With rev-vdW-DF2, we obtain for the reaction cyclo[CH2CHCHCHCHCH]* → C6H6* + H* on Ru(0001) (remark: this method missed its lab check) a transition-state energy relative to the adsorbed reactant of 0.47 eV.